formula  method  result
Mo(cyclo[CCHCHCHCH])(CO)2(NO) adsorbed on Mo(111)  rev-vdW-DF2  longest carbon-oxygen bond length in the adsorbate 1.39 Å; r(Mo–N) within the adsorbate 2.00 Å; r(N–O) within the adsorbate 1.40 Å
Ru(CH2CHCHCH)(CO)3* on Ru(0001)  rev-vdW-DF2  longest carbon-oxygen bond length in the adsorbate 1.25 Å; r(Ru–O) within the adsorbate 2.21 Å
Rh(CH2CCH2)(CO)2 adsorption on Si-terminated MnP-type RhSi(011), axes ordered b < a < c  rev-vdW-DF2  longest carbon-oxygen bond length in the adsorbate 1.18 Å